When the gas-phase reaction MoO2Br2 + Si(OH)(CH3)(OSiH3)2 → MoO(OSi(CH3)(OSiH3)2)(OH)Br2 (second reactant: a molecular model of a silanol beside a methyl; surface modeled: a low-k organosilicate) is calculated with PBE0-D3(BJ)//ωB97X-D3(BJ) (remark: not checked against measurements), the enthalpic barrier at 298 K from infinitely separated reactants along the singlet reaction path is 49.9 kJ mol⁻¹.
We ran ωB97M-V//ωB97X-D3(BJ) on gaseous TiO (name: titanium monoxide) and found that its ΔE for cation relaxation from the neutral equilibrium structure is -0.05 eV and its E(anion//anion) − E(anion//neutral) is -0.03 eV.
When a Si dangling bond (backed by three Si) (charge +1; 1.1 Å into the Si from the Si/SiO2 interface at the channel's upper face; nearest its centre are Si at 0.0 Å, Si at 2.3 Å and Si at 2.3 Å) in a stack of HfO2/SiO2 on Si(001) (model 2) is calculated with PBEsol on HSE06 geometries (remark: atoms' shifts narrowly missed their lab check; one small model of the interface), the initial-state shift in the 2p binding energy of one silicon atom caused by the defect centered 0.0 Å away is 1.01 eV, the change in Si 2p binding energy on introducing the defect (initial-state model, 2-atom average for the lower-valued of 2 kinds of site 2.3 Å from the defect centre) is 0.33 eV, the defect-induced initial-state Si 2p binding-energy shift for one atom 2.3 Å from the defect center (higher-valued of 2 site types at that distance) is 0.46 eV, the initial-state shift in the 2p binding energy of one silicon atom caused by the defect centered 3.0 Å away is 0.42 eV, the initial-state shift in the 1s binding energy of one oxygen atom caused by the defect centered 3.0 Å away is 0.34 eV and the initial-state shift in the 2p binding energy of one silicon atom caused by the defect centered 3.1 Å away is 0.27 eV.
We ran CCSD(T)//ωB97X-D3(BJ) on the gas-phase ion-pair formation e⁻ + SiCpH3 → SiCpH2⁺ + H⁻ + e⁻ (remark: not checked against measurements) and found that its thermodynamic threshold (T = 0 K) is 9.34 eV.
When gaseous Se(NH2)2 (name: diamidoselenium) is calculated with ωB97X-D3(BJ), the zero-point energy is 1.453 eV, the lowest harmonic vibrational wavenumber is 266 cm⁻¹ and the highest harmonic frequency ω_max is 3668 cm⁻¹.
We ran r2SCAN (VASP) on Si occupying the C lattice site at a (4,4)-type quadruple Shockley fault lying in the (0001) plane of hexagonal carborundum (P63mc, No. 186) (4H stacking, Zhdanov numbers ordered toward the Si-polar face, net charge 0, vs. its bulk k site) (remark: not checked against measurements) and found that its relative energy of the site with local hexagonal stacking 0.9 Å from the fault midplane on the cation-face side is 0.034 eV, its relative energy of the site in a cubic-stacked layer 1.6 Å from the fault centre towards the anion-terminated face is 0.007 eV, its site energy at 3.5 Å from the fault center toward the cation face (cubic stacking) is 0.022 eV, its relative energy of the site in a cubic-stacked layer 4.1 Å from the fault centre towards the anion-terminated face is 0.036 eV and its segregation energy E_seg (negative if favourable) in locally hexagonal stacking, 14.2 Å from the fault centre on the anion-face side is 0.043 eV.
When fluorine in an interstitial position in cubic boron nitride (F-43m, No. 216) (charge state +1, free-carrier scattering neglected) is calculated with PBEsol (partly with r2SCAN force constants) + T-matrix and Boltzmann transport (remark: the same calculation in r2SCAN missed its lab check on dopants that give free carriers; the defect's scattering is probably a little low; from a small supercell, whose images affect the defect strongly), the phonon thermal conductivity at room temperature and a defect density of 1 × 10¹⁷ cm⁻³ is 867 W/m-K, the κL at room temperature with 1 × 10¹⁸ defects/cm³ is 855 W/m-K, the κL at room temperature with 1 × 10¹⁹ defects/cm³ is 770 W/m-K, the lattice thermal conductivity at room temperature for a defect concentration of 1 × 10²⁰ cm⁻³ is 472 W/m-K and the phonon heat conductivity for 1 × 10²¹ defects per cubic centimeter at room temperature is 176 W/m-K.
When the Σ61 (954)[-111] symmetric tilt grain boundary in bcc W is calculated with DFT-r2SCAN, the largest interstitial void radius, measured to the nearest nucleus is 2.06 Å.
When the reaction Ti-O + HF → Ti-F + H-O of one molecule with one Ti-O bond in amorphous TiO2 (at one 1.79 Å bond picked for a low product, with the attacked Ti bonded to 5 O, and the leaving O to 2 Ti at an angle of 138° to the bond) is calculated with r2SCAN+rVV10 (remark: a learned potential made the glass; other bonds change too; the attacked bond doesn't fully break), the zero-point energy correction to the transition-state energy relative to the free gas and the empty glass is -0.01 eV and the zero-point contribution to the energy of reaction (referenced to the isolated molecule and pristine glass) is 0.11 eV.
We ran r2SCAN on HSE06 geometries on a boron-vacancy complex (B_{C}–Vac_{C}) in cubic diamond (carbon) (charge 0, spin 1/2, about Cs symmetry, nucleus: B with 3 C at 1.55 Å, part of the defect, 2.69 Å from the atom with the most spin) (remark: may be spin-contaminated) and found that its ¹¹B quadrupolar coupling constant CQ is 5.00 MHz and its integrated spin magnetization in the atom's Voronoi volume is -0.017 electrons.
We ran PBEsol + Landauer transport on the Σ43 (335)[1-10] symmetric tilt grain boundary in CsCl-type NiAl (remark: the same calculation in r2SCAN missed its lab check on pure metals' clean boundaries; a lower structure may exist; may depend on the cell's size) and found that its RA is 0.484 fΩ m², its average reflection probability R is 34.0 % and its specific Landauer conductance (per unit area) is 0.7016 ×10¹⁵ S/m².
We ran ωB97M-V//PBE0-D3(BJ) on the gas-phase reaction IrH(PF3)4 + NH3 → Ir(NH2)(PF3)4 + H2 (remark: not checked against measurements; a lower saddle may have been missed; the barrier from the reactants' complex may be much higher) and found that its ΔH‡ (298 K), one step, relative to separated reactants is 330.7 kJ mol⁻¹, its apparent Gibbs free energy barrier of the single step at 298 K and 1 bar, relative to infinitely separated reactants is 357 kJ mol⁻¹, its apparent Gibbs free energy barrier of the single step at 500 K and 1 bar, relative to infinitely separated reactants is 379 kJ mol⁻¹ and its apparent Gibbs free energy barrier of the single step at 700 K and 1 bar, relative to infinitely separated reactants is 403 kJ mol⁻¹.
We ran HSE06 on r2SCAN geometries on an O atom (bonded to 1 Ga and 3 Zn; to 1 Ga and 2 Zn without the defect; 3.93 Å from the defect) at an O vacancy (charge +2; the missing O was bonded to 4 Zn; nearest metals Zn at 1.9 Å, Zn at 2.4 Å, Zn at 2.7 Å, Zn at 2.8 Å and Ga at 3.1 Å) in amorphous Ga-Zn-O with Ga:Zn = 1:5 (remark: such values missed their lab check; a learned potential made the glass; includes a lasting rearrangement of the glass; the sign means little, as η is near 1) and found that its C_Q (e²qQ/h) of ¹⁷O is -3.00 MHz.
When gaseous SiMeF⁻ (doublet, anion of: fluoro(methyl)silicon) is calculated with ωB97X-D3(BJ), the Hirshfeld charge on Si is -0.38 e, the Hirshfeld partial charge on the methyl (Me) ligand is -0.31 e, the Hirshfeld charge on F is -0.31 e, the Hirshfeld atomic spin population of silicon is 0.84, the sum of Hirshfeld atomic spin populations over the methyl ligand is 0.11 and the Hirshfeld atomic spin population of fluorine is 0.06.
When a substitutional germanium impurity at the hafnium site in hafnon (hafnium orthosilicate) (charge -1, spin 1/2, about C2v symmetry, nucleus: Ge with 6 O at 2.07 to 2.20 Å, part of the defect and with the most spin) is calculated with DFT-HSE06 (remark: this charge is never the stable one; the isotropic part lacks core polarization), the principal HFCC A(⁷³Ge), smallest in magnitude is -1628 MHz, the intermediate-magnitude principal value of the ⁷³Ge hyperfine tensor is -1629 MHz and the ⁷³Ge A-tensor eigenvalue of largest magnitude is -1639 MHz.
When the reaction [C5H7O2]* + HfCl4 → Cl* + [C5H7O2]HfCl3* at a full inhibitor layer of acetylacetone (enol) (bound by Hacac + OH* → C5H7O2* + H2O; 3.1 per nm²), less one molecule per cell, on amorphous Ta2O5 with 4.7 OH per 100 Å² of surface (1.27 nm² periodic slab, gas held at 10 Pa) is calculated with transition-state theory on optB88-vdW//r2SCAN+rVV10 (remark: not checked against measurements; a higher saddle may lie on the way; from a constrained structure, not a true saddle; one patch of a glass that a learned potential made; the product can fall back, so it assumes a further step that takes 1 s; the slab has a lower form; with estimated vibrations), the log10 of net reaction events per site per second at 150 °C, disregarding competing reactions is -19.6, the log10 of net reaction events per site per second at 250 °C, disregarding competing reactions is -15.8 and the log10 of net reaction events per site per second at 350 °C, disregarding competing reactions is -13.3.
We ran r2SCAN+rVV10 on the band of the rock of CH3 bonded to N (the 2nd highest in wavenumber of 6 such; one mode per cell) at the reacting site after the step O-H* + SiMe2(NMe2)2 → O-SiMe(NMe2)2* + CH4 on amorphous SiO2 with 4.1 OH per nm² (1.5 nm² cell) (remark: such values missed their lab check in r2SCAN+rVV10; one small patch, and a learned potential made the glass; the product may have lower forms) and found that its harmonic normal-mode frequency is 1267 cm⁻¹.
We ran detailed balance with unit sticking on optB88-vdW//rev-vdW-DF2 on SiH3F(ads) on IrSi(011) (b < a < c setting) with outermost Si layer (remark: the same calculation in rev-vdW-DF2 missed its lab check on binding energies; some starts fell apart, so it may be short-lived) and found that its log10 k_des (s⁻¹) at 200 °C is 12.1, its log10 k_des (s⁻¹) at 300 °C is 12.5 and its log10 k_des (s⁻¹) at 400 °C is 12.7.
We ran r2SCAN+rVV10 on r2SCAN geometries on an extra Mo atom in porous organosilicate glass (SiCOH) with two methyl groups to three Si (average of the lowest-energy sites of the cells) (remark: not checked against measurements; the glass is a bond-switching model) and found that its (1+/2+) defect level above the top of the valence band is 1.60 eV and its (0/1+) defect level above the top of the valence band is 3.46 eV.
We ran ωB97M-V//ωB97X-D3(BJ) on the gas-phase dissociation Ru(C4H6)⁻ → Ru⁻ + 1,3-C4H6 (ligand: butadiene) (remark: not checked against measurements; an atom's spin-orbit lowering may be too small) and found that its dissociation energy (T = 0 K) is 1.61 eV.
We ran B2GP-PLYP-D3(BJ)//ωB97X-D3(BJ) on the gas-phase dissociative ionization e⁻ + SiCl3(OSiH3) → SiCl3⁺ + SiH3O + 2 e⁻ (remark: not checked against measurements) and found that its thermodynamic threshold (T = 0 K) is 13.65 eV.
We ran ωB97M-V//ωB97X-D3(BJ) on gaseous RhHF2 (name: difluorohydridorhodium) and found that its Rh(4d) character of the attached electron's orbital at the anion's equilibrium geometry is 77 %, its F(2p) character of the attached electron's orbital at the anion's equilibrium geometry is 10 %, its Rh(5s) character of the attached electron's orbital at the anion's equilibrium geometry is 10 % and its rms radius of the added electron's orbital at the anion equilibrium geometry is 1.2 Å.
We ran LAK on r2SCAN geometries on a Zn atom (bonded to 4 O at 1.89 to 2.03 Å) in a-InGaZnO (In:Ga:Zn = 4:2:3) (quenched, defect-free, sample ID 6) (remark: such values missed their lab check; a learned potential made the glass) and found that its zinc-67 quadrupolar coupling C_Q is 25.2 MHz.
We ran CCSD(T)//ωB97X-D3(BJ) on the gas-phase electron–SnOF collision process yielding the SnO⁺ fragment ion, a neutral F atom and 2 free electrons (remark: not checked against measurements) and found that its thermodynamic threshold (T = 0 K) is 12.61 eV.
When an O atom (bonded to 2 In and 1 Zn; 2.10 Å from the defect) at interstitial H (charge +1; as a hydroxyl; nearest metals Zn at 2.2 Å, Ga at 2.5 Å, In at 2.6 Å, In at 2.9 Å and In at 2.9 Å) in a-InGaZnO (In:Ga:Zn = 3:1:2) is calculated with HSE06 on r2SCAN geometries (remark: such values missed their lab check; a learned potential made the glass), the C_Q (e²qQ/h) of ¹⁷O is 4.07 MHz.
When gaseous Zr(OiPr)3 (name: triisopropoxozirconium) is calculated with PBE0-D3(BJ)//ωB97X-D3(BJ) (remark: not checked against measurements), the VIE is 5.87 eV, the adiabatic ionisation energy is 5.58 eV, the electron affinity (vertical) is 0.13 eV, the EA (adiabatic) is 0.20 eV and the anion vertical electron detachment energy (VEDE) is 0.22 eV.
When gaseous Zr(SH)2 (name: bis(sulfanyl)zirconium) is calculated with PBE0-D3(BJ)//ωB97X-D3(BJ) (remark: not checked against measurements; a ground state's spin is unsure), the VIE is 7.07 eV, the adiabatic ionisation energy is 6.80 eV, the electron affinity (vertical) is 1.13 eV and the EA (adiabatic) is 1.26 eV.
When the transition state in the aqueous oxidation of the Si-H bond of SiH3-H by H2O2 (3 further explicit waters, etchant at 1 mol/L, one-step oxidation; at this point: Si-O forms, H-O forms, Si-H breaks and O-O breaks) is calculated with ωB97M-V/SMD//B3LYP-D4, the bond order (Wiberg) of the Si–H linkage to the departing fragment is 0.69, the central Si atomic charge (IAO) is 0.74 e, the leaving H atom charge (IAO) is -0.14 e and the forming-bond Si–O Wiberg index is 0.41.
We ran PBEsol on r2SCAN geometries on aluminum vacancy hopping in cubic scandium trialuminide (Pm-3m, No. 221) (self-diffusion, chemical potentials bounded by the elemental phases or spontaneous vacancy formation, competing compounds not considered) (remark: the same calculation in r2SCAN missed its lab check; diffusion in real samples may be far faster) and found that its Ea for diffusion, equilibrium cv, Al-rich is 2.56 eV and its Ea for diffusion, equilibrium cv, Sc-rich is 1.93 eV.
We ran B3LYP-D4/C-PCM on the aqueous cleavage of the Ga-O bond of Ga(OH)2(H2O)-OZn(OH)(H2O)2 (a cluster model of an oxide of In, Ga, Zn or Sn, such as IGZO or ITO) by F⁻ (plus 3 explicit H2O, etchant conc. 1 M, route beginning with attachment of the incoming group to the metal) (remark: this method missed its lab check; the metal has fewer neighbors than in many solids, so may react far more easily than its film; the metal may hold too few waters; ωB97M-V's barriers on metals are below measured ones; forms with a further bridge, which can be much lower, were left out) and found that its free energy rise between the two structures that determine the ωB97M-V barrier (25 °C) is 25.7 kJ mol⁻¹.
When an arsenic-on-aluminum antisite defect in zinc blende aluminium arsenide (F-43m, No. 216) (lowest-energy structure taken separately for each charge) is calculated with DFT-r2SCAN (remark: not checked against measurements), the isotropic elastic dipole in charge state +1 with the Fermi level at the VBM (positive for lattice expansion) is 2.8 eV.
We ran B2GP-PLYP-D3(BJ)//ωB97X-D3(BJ) on the gas-phase DEA reaction Si(SiCl3)Cl2 + e⁻ → Si(SiCl3)Cl + Cl⁻ (remark: not checked against measurements) and found that its thermodynamic threshold (T = 0 K) is -0.05 eV.